{"formula": "amorphous Al2O3 on amorphous InGaZn4O7", "case": "O vacancy with added N (charge +4; spin moment 1 μB; 1.7 Å into the amorphous InGaZn4O7 from the interface; nearest its centre are N at 0.0 Å, O at 1.3 Å and O at 1.3 Å) in a stack", "xc": "PBEsol on HSE06 geometries", "remark": "atoms' shifts narrowly missed their lab check; one small model of the interface; includes a wider rearrangement of the stack; atoms move off their sites", "initial-state Zn 2p binding-energy shift caused by the defect (one atom 2.9 Å from the defect's centre) [eV]": 0.74, "initial-state O 1s binding-energy shift caused by the defect (one atom 2.9 Å from the defect's centre) [eV]": 0.78, "initial-state Zn 2p binding-energy shift caused by the defect (one atom 3.0 Å from the defect's centre) [eV]": 1.12, "initial-state O 1s binding-energy shift caused by the defect (one atom 3.0 Å from the defect's centre) [eV]": 0.61, "initial-state O 1s binding-energy shift caused by the defect (one atom 3.3 Å from the defect's centre) [eV]": 0.65, "initial-state Ga 2p binding-energy shift caused by the defect (one atom 3.3 Å from the defect's centre) [eV]": 0.58}